compound, system, method, remark, result
V_O filled by one H in amorphous InGaZnO₄ (cooling rate = 3 K/ps), "charge 0, with H bonded to Ga at 1.62 Å, Zn at 1.96 Å, and 2.50 Å from the nearest O", r2SCAN meta-GGA, a learned potential made the glass, Bader charge of H -0.46 e
low-cristobalite SiO₂(101) (single-silanol coverage: 4.9 nm⁻²), "band of the twist of NH2 bonded to Hf and N (mixed with the rock of NH2 bonded to Hf and N; bend of NH bonded to Hf and N; one mode per cell) at the reacting site after the step O-HfCl3* + N2H4 → O-HfCl2(NHNH2)* + HCl (earlier: HfCl4 binds at O-H and loses Cl as HCl), 1.6 nm² cell", rev-vdW-DF2, such values missed their lab check in r2SCAN+rVV10; the product may have lower forms, harmonic wavenumber 1166 cm-1